DFT results

* orthorhombic SnPb2TeO4Br2 [Amm2]: PBEsol (remark: doubtful: the cell and its end members may not have kept one structure) mixing energy relative to Pb3TeO4Br2 and Sn3TeO4Br2 in the Amm2 structure -21.42 meV per atom